Simulation summary

A Ga atom (bonded to 5 O; 3.72 Å from the defect) at interstitial H (charge -1; as a hydroxyl; nearest metals Ga at 2.5 Å, In at 2.6 Å, In at 2.7 Å, Zn at 2.8 Å and In at 2.8 Å) in amorphous In-Ga-Zn oxide (In:Ga:Zn = 3:1:1) was studied in HSE06 on r2SCAN geometries (remark: such values missed their lab check; a learned potential made the glass; it may ionize in a larger cell; metals trap two of the electrons, and in HSE06 such forms are almost never as stable as charge +1), where its C_Q(⁷¹Ga) equals -23.4 MHz.
A nitrogen self-interstitial paired with a substitutional scandium impurity at the aluminum site (Nᵢ–Sc_Al) in wurtzite aluminum nitride (charge +2, spin 1/2, about Cs symmetry, nucleus: Al with 4 N at 1.83 to 1.93 Å, 1.93 Å from the atom with the most spin, mean of 2 alike) was studied in r2SCAN on HSE06 geometries, where its quadrupole coupling constant CQ(²⁷Al) equals 18.0 MHz and its N↑ − N↓ in the atom's Voronoi cell equals 0.029 electrons.
Within PBEsol, the band of the Au-Si stretch of Si bonded to Au and three C (mixed with the skeletal bend at Si bonded to Au and three C; one mode per cell) at the reacting site after the step SiMe3(NMe2) → SiMe3* + NMe2* on bare Au(111) (1.2 nm² cell) (remark: the real surface's full reconstruction is left out; the product may have lower forms) is found to have a mean bond distance of the stretching bonds of 2.411 Å.
The band of the bend of SiH bonded to B, two Si and Sn (2 modes per cell) at the reacting site after the step BH3(g) → BH2* + H* (at the two atoms of one dimer (bare Si and bare Sn)) on bare Si(001) slab with the (2×1) reconstruction (2.4 nm² supercell) was studied in r2SCAN+rVV10 (remark: the product may have lower forms), where its share of the assigned vibration in the band equals 65 %.
Within harmonic transition-state theory on optB88-vdW//rev-vdW-DF2, the reaction SiCl4* → SiCl3* + Cl* on Si-terminated tetragonal WSi2(112) precovered with 7.2 N per nm² (1.24 nm² cell) (remark: the same calculation in rev-vdW-DF2 missed its lab check on clean surfaces' barriers; the barrier may be too high, as the path starts above the reactants' lowest state; the saddle has no imaginary mode on a rigid slab; the surface itself rearranges; the layer rearranges into a higher form than its reference, and a lower one may exist) is found to have a log₁₀ of the reaction probability per gas-surface collision at 300 °C, without blocking by the layer of -9.1.
Within HISS, a substitutional carbon impurity at the lanthanum site (C_La) in A-type lanthana (net magnetization 1 μB (q = 0), 0 μB (q = -1), metastable geometry for q = 0) (remark: it has rearranged away from the named sites; one charge is never the lowest (negative U); one vibration describes it poorly; the host also self-traps holes; such values missed their lab check) is found to have a spectral width of the emission at T = 0 K (h⁺ capture, initial q = -1) of 0.61 eV.
An F atom (in F5W; bonded to W; accepting 2 H bonds from N; one of 4 alike) of the adsorbed product of the step N-H* + WF6 → N-WF5* + HF on fully NH-covered TiN(111), with NH on the N sites that continue the bulk lattice (areal coverage of 1.08 per square nanometer) was studied in r2SCAN+rVV10 (remark: an idealized termination; the product may have lower forms), where its d(F–W) equals 1.88 Å, its minimum H···A hydrogen-bond distance with this atom as acceptor A and N as donor equals 2.07 Å and its height z (z = 0 at the top heavy atom of the adsorbate-free surface) equals 2.3 Å.
Within PBEsol, C-substituted o-HfO₂ (Pca2₁, polar) with C on 1.56% of anion sites and compensating vacancies on 1.56% of O sites (stress: 0, cell: Hf₃₂CO₆₂, polarization reversal path: lowest found without constraints, formula units switched: 32) (remark: not checked against measurements) is found to have an energy barrier to polarisation reversal, ΔEb of 43.5 meV per formula unit.
Within LAK with a full core hole on r2SCAN geometries, an O atom (neighbours Ga at 1.85 Å (which has 4 O), Ga at 1.94 Å (5 O), Ga at 1.99 Å (4 O), Ga at 2.25 Å (5 O)) in Ga-Zn-O in the amorphous phase (Ga:Zn at. ratio 2:1) (undefected host, quenched structure no. 4, broadening width 1 eV, energies corrected to reproduce the experimental peak in ZnO) (remark: such values missed their lab check; a learned potential made the glass) is found to have an O K-edge absorption onset at a cross section of 0.25 Mb of 532.99 eV, a center of mass of the O K-edge XAS spectrum between 528 and 548 eV of 539.02 eV, a X-ray absorption peak energy Ep (O K edge, 1st of 3 peaks) of 534.8 eV, an O K-edge absorption peak energy (2nd of 3 peaks) of 538.0 eV and an oxygen K-edge NEXAFS peak position (3rd peak out of 3) of 539.7 eV.
Within B3LYP-D4/C-PCM with 12 explicit outer waters, [Ca(C₂HO₄)(H₂O)₆]⁺(aq) (dodecahedral, singlet, ligand bound by 2 carboxyl O, protonated at carboxyl O; ligand, in any protonation state: oxalate) is found to have an average Ca–O(carboxyl) bond length of 2.524 Å, an average Ca–O distance to the coordinated water molecules of 2.498 Å, a number of hydrogen bonds donated to outer-sphere water molecules of 12 and a number of hydrogen bonds donated to the solute by outer-shell water molecules of 5.
Within r2SCAN on r2SCAN+rVV10 geometries, intact adsorbed WF6 on bare monoclinic-phase HfO₂ (001) substrate (areal coverage of 0.95 per square nanometer) (remark: the surface is metastable, as it has a lower form; at best metastable, as a reacted form is lower; a bond of the surface opens) is found to have a vacuum-level shift upon adsorption (vs. the adsorbate-free surface) of 0.24 eV.
Within r2SCAN + one-dimensional multiphonon theory with HSE06 coupling, a missing oxygen atom paired with a substitutional scandium impurity at the hafnium site (v_O–Sc_Hf) in ordered Hf₀.₅Zr₀.₅O₂ [Pc] (at an O site coordinated by 2 Hf and 1 Zr (mean distance 2.11 Å), magnetic moment 1 μB in charge state -2 and 0 μB in charge state -3, metastable configuration in charge state -2) (remark: the pair isn't bound at some charges; depends on where the coupling is taken; such values missed their lab check badly, and real capture can be far faster) is found to have a direct nonradiative multiphonon electron capture cross section at T = 300 K, initial charge state -2 of 3.9e-20 cm².
Within HSE06 (partly with r2SCAN force constants) + T-matrix and Boltzmann transport, a substitutional bismuth impurity at the gallium site (Bi_Ga) in beta-gallium(III) oxide [C2/m] (octahedral Ga site, neutral charge state, directionally averaged) (remark: the same calculation in r2SCAN missed its lab check) is found to have a κL at 300 K with 1 × 10¹⁷ defects/cm³ of 16.2 W/m·K, a lattice thermal conductivity at 300 K for a defect concentration of 1 × 10¹⁸ cm⁻³ of 16.1 W/m·K, a κ_lat(300 K) at a defect concentration of 1×10¹⁹ cm⁻³ of 15.0 W/m·K, a κL at 300 K with 1 × 10²⁰ defects/cm³ of 11.0 W/m·K and a lattice thermal conductivity at 300 K for a defect concentration of 1 × 10²¹ cm⁻³ of 5.31 W/m·K.
A substitutional silver impurity at the niobium site (Ag_Nb) in hexagonal niobium disilicide [P6₂22] was studied in RPBE on r2SCAN geometries (remark: not checked against measurements), where its heat of solution of silver (references: bulk Ag and bulk Nb) equals 3.71 eV.
Within r2SCAN on HSE06 geometries, a missing zinc atom paired with a substitutional silver impurity at the zinc site (v_Zn–Ag_Zn) in wurtzite zinc(II) oxide (charge 0, spin 1/2, about Cs symmetry, nucleus: Zn with 4 O at 1.94 to 2.01 Å, 2.01 Å from the atom with the most spin, mean of 2 alike) is found to have a ⁶⁷Zn electric quadrupole coupling e²qQ/h of 16.2 MHz and a N↑ − N↓ in the atom's Voronoi cell of 0.008 electrons.
Within PBEsol ΔSCF on r2SCAN geometries, a substitutional boron impurity at the magnesium site paired with a substitutional aluminum impurity at the magnesium site (B_Mg–Al_Mg) in cubic magnesia [Fm3̄m] (charge +2, atom: B with 3 O at 1.41 Å and 3 Mg at 2.44 to 2.45 Å, part of the defect) (remark: such values missed their lab check, which had only other elements) is found to have a B 1s XPS chemical shift vs. B on the Mg site (q = +1) of 0.27 eV.
the aqueous cleavage of the In-P bond of In(OH)2(H2O)-PH2 (a cluster model of InP) by OH⁻ (4 further explicit waters, etchant at 1 mol/L, hydrolysis) was studied in ωB97M-V/SMD//B3LYP-D4 (remark: this method missed its lab check; includes the metal's uptake of water; the metal may hold too few waters), where its electronic energy of the reactant complex relative to the isolated reactants equals -125.3 kJ/mol, its electronic energy of the first transition state relative to the separated reactants (In-P breaks) equals -15.1 kJ/mol, its electronic energy of the intermediate relative to the separated reactants (with the bond broken and no new group other than water on the metal) equals -19.8 kJ/mol, its TS2 electronic energy (H transfer, vs. free reactants) equals -6.3 kJ/mol and its Eel(product complex) − Eel(separated reactants) equals -73.2 kJ/mol.
Within RPBE//rev-vdW-DF2, the reaction Si3H8* → SiH3SiH2* + SiH3* on Ni/Si-terminated NiSi(111) precovered with 1.9 (EtCp) per nm² (1.54 nm² cell) (remark: the barrier may be too high, as the path starts above the reactants' lowest state; the saddle has no imaginary mode on a rigid slab; an earlier saddle may be higher; the clean surface's value is doubtful; the clean surface's cell may differ in width) is found to have a coverage-induced shift of the transition-state energy from its clean-surface value, both relative to the gas phase of 0.24 eV.
Within HSE06 on r2SCAN+rVV10 geometries, Hf₀.₇₅Zr₀.₂₅O₂:Gd (Pca2₁, 12.5% cation-site substitution, 3.12% of O sites vacant for charge balance) (zero stress, single Hf₂₁Zr₇Gd₄O₆₂ SQS, homogeneous polarization switching via Pbcm, O ions crossing the cation planes) (remark: not checked against measurements) is found to have an energy barrier to polarisation reversal, ΔEb of 195.8 meV per formula unit.
Within HSE06, polar o-HfO₂ co-doped with cation-site La (3.12%) and anion-site H (1.56%) (no applied stress, one SQS realization with cell contents Hf₃₁LaO₆₃H) (remark: not checked against measurements) is found to have a cell parameter a of 5.258 Å, a cell length b of 5.052 Å and a c of 5.080 Å.
Within HISS, a substitutional copper impurity at the hafnium site (Cu_Hf) in zircon-type hafnium orthosilicate (spin magnetic moments of 2 and 1 μB in charge states -1 and -2, respectively) (remark: such values missed their lab check) is found to have a vertical PL energy, conduction band electron captured by the defect at q = -1 of 5.16 eV, a vertical photoionization energy for electron emission from charge state -2 of 7.70 eV, a vertical luminescence energy for valence-band hole capture, initial defect charge -2 of 0.51 eV and a vertical optical ionization energy, hole to the valence band, initial charge state -1 of 3.05 eV.
Within HSE06 on r2SCAN geometries, interstitial Y in amorphous Ta₃N₅ (in charge state +3, mean value across supercells) (remark: not checked against measurements; a learned potential made the glass; a lower path may be missing) is found to have an energy barrier to migrate 10 Å from the most stable site of 4.74 eV.
Within HSE06, a missing arsenic atom paired with a substitutional silicon impurity at the gallium site (v_As–Si_Ga) in zinc blende gallium(III) arsenide (charge +1, spin 1/2, about Cs symmetry, nucleus: As with 1 Si at 2.39 Å and 3 Ga at 2.49 Å, 2.39 Å from the atom with the most spin) (remark: this charge is never the stable one; the isotropic part lacks core polarization; in a test radical the isotropic part was over 25% off the all-electron value) is found to have a smallest-magnitude principal value of the ⁷⁵As hyperfine tensor of 13.7 MHz, a ⁷⁵As principal hyperfine coupling constant of intermediate magnitude of 19.4 MHz and an arsenic-75 hyperfine tensor eigenvalue with the largest absolute value of 68.7 MHz.
Within RPBE on rescaled rev-vdW-DF2 geometries, interstitial B in the subsurface region of the Si-terminated C49 TiSi₂(021) surface (axes a < c < b, 1.2 B atoms/nm², most stable site up to 2.37 Å deep) (remark: the same calculation in rev-vdW-DF2 missed its lab check on pure metals; the real surface would probably be partly covered by its own adatoms; metastable, as a structure with a displaced host atom lies lower) is found to have a reaction energy ΔE for BH₃(g) → absorbed B + 3/2 H₂(g) (ΔE < 0 exothermic) of 0.65 eV and a relative energy vs. surface B of 1.19 eV.
Within HSE06, magnesium in an interstitial position (Mgᵢ) in Aurivillius-phase SBT [Cmc2₁] (remark: a lower state may be missing; the host's gap is unsure; this method missed its lab check) is found to have a (2+/0) defect level above the top of the valence band of 3.61 eV and a (2+/0) defect level below the bottom of the conduction band of 0.15 eV.
The 108 O atoms in In-Ga-O in the amorphous phase (In:Ga at. ratio 1:1) (melt-quench model no. 8, without defects) was studied in r²SCAN (remark: such values missed their lab check; a learned potential made the glass), where its mean abs(C_Q) of O-17 over all sites equals 4.10 MHz, its site-averaged magnitude of the ¹⁷O NMR quadrupolar coupling C_Q (70 sites with 3 metal atoms in the first coordination shell) equals 4.81 MHz and its site-averaged magnitude of the ¹⁷O NMR quadrupolar coupling C_Q (37 sites with 4 metal atoms in the first coordination shell) equals 2.73 MHz.
Within r²SCAN, Cr on Ti's site in rutile TiO2 [P42/mnm] (net spin 0 μB at charge +2 and 1 μB at charge +1) (remark: a lower electronic state was found; depends on the cell's size; from an extrapolated curve; such barriers missed their lab check, and real ones can be far lower) is found to have an electron capture barrier Eb (classical, CCD, initial charge state q = +2) of 0.35 eV.
The reaction O(surface) + 2 HCl(g) → 2 Cl(surface) + H2O(g) on SrO-terminated tetragonal SrTiO₃(001), initially bare, with 0.8 O per nm² each replaced by 2 Cl (surface unit cell of 1.21 nm²) was studied in r2SCAN+rVV10 (remark: not checked against measurements), where its average reaction energy from zero to this coverage equals -3.62 eV.
Within rev-vdW-DF2, a 6-atom zinc cluster adsorbed on the α-cristobalite SiO₂(101) surface bearing 2.4 trimethylsiloxy and 2.4 OH groups per nm² (minimum-energy configuration found, non-reacted with the surface) (remark: the same calculation in r2SCAN+rVV10 missed its lab check; an atom lies within the surface; may include a change of the surface itself; includes the cost of raising sunken adatoms to the surface) is found to have an Eb = [n E_adatom/slab − E_cluster/slab − (n − 1) E_slab]/n of 0.10 eV and an adatom detachment energy (one atom, final state an isolated adatom) of 0.14 eV.
diffusion of the pair of substitutional S and a vacancy on Al sites along the Σ5 (310)[001] symmetric tilt grain boundary in CsCl-type RuAl was studied in PBEsol (remark: not checked against measurements; a lower path may exist), where its Em along [001] equals 1.82 eV.
An In atom (bonded to 4 O; to 6 O without the defect; 2.04 Å from the defect) at an O vacancy (charge 0; the missing O was bonded to 2 In and 2 Ga; nearest metals Ga at 1.7 Å, Ga at 1.8 Å, In at 2.0 Å, In at 2.4 Å and In at 3.5 Å) in amorphous In-Ga-Zn oxide (In:Ga:Zn = 3:2:1) was studied in r²SCAN (remark: not checked against measurements; a learned potential made the glass; includes a lasting rearrangement of the glass; with the core hole its sign may differ), where its In 1s XPS binding energy shift (initial-state approximation) referenced to the mean of all In sites in the defect-free film equals 0.67 eV and its initial-state contribution to the In 1s binding energy shift, referenced to the same atom with no defect present equals 0.54 eV.
Within collision-limit rate theory on PBE0-D3(BJ)//ωB97X-D3(BJ), the gas-phase oxidative addition CoCp(CO) + GeH4 → CoH(GeH3)Cp(CO) (remark: the same calculation in ωB97M-V missed its lab check on rates; no saddle was found, and the real rate may be far lower; needs a change of spin, so may be far slower; may be far slower at low pressure) is found to have a log10 k (upper bound, k in cm³ molecule⁻¹ s⁻¹, singlet path, high-pressure limit, 100 °C) of -9.5, a log10 k (upper bound, k in cm³ molecule⁻¹ s⁻¹, singlet path, high-pressure limit, 200 °C) of -9.5, a log10 k (upper bound, k in cm³ molecule⁻¹ s⁻¹, singlet path, high-pressure limit, 300 °C) of -9.5 and a log10 k (upper bound, k in cm³ molecule⁻¹ s⁻¹, singlet path, high-pressure limit, 400 °C) of -9.6.